Q: What does vdW-DF-cx give for the (100) face of monoclinic ordered Mg0.8Zn0.2S (C2/m, monoclinic) (21.2 Å thick film)?
A: The calculated smallest direct gap is 1.386 eV.